| Crystal | Space group | Case | Method | Remark | First-inflection energy of the nitrogen K absorption edge with a full 1s core hole [eV] | Full-core-hole first-peak position in N 1s XAS [eV] | Energy of the strongest N K-edge peak (full core hole) [eV] |
|---|---|---|---|---|---|---|---|
| V2Cr4Ga3N3 | Cmcm | element: N, hole: whole | r2SCAN, with a whole hole | may be 1 to 2 eV off in a magnet with no gap | 397.6 | 399.6 | 399.6 |